crystal & space group & system & functional & result \\
\hline
GaAl2P3 & Cm & +4.5% uniaxial strain along [001], other dimensions held & DFT (PBE) & energy relative to the unstrained cell 20.92 meV/atom; uniaxial stress, positive in tension 6.951 GPa \\
quartz (SiO2) & P3_221 & biaxially strained by -4.5% in the (0001) plane & MACE-MPA-0 (machine-learned potential) & energy relative to the unstrained cell 15.50 meV/atom; mean in-plane stress, positive in tension -4.439 GPa \\
monoclinic O6 Se2 Ti1 & P2_1/c & biaxially strained by -1.5% in the (100) plane & r²SCAN+D3(BJ)-ATM & energy relative to the unstrained cell 1.620 meV/atom; mean in-plane stress, positive in tension -1.285 GPa \\
CaCoO2 & P4/mmm & +1% uniaxial strain along [100] & PET-OMat-S (machine-learned potential) & energy relative to the unstrained cell 0.394 meV/atom; uniaxial stress, positive in tension 0.981 GPa \\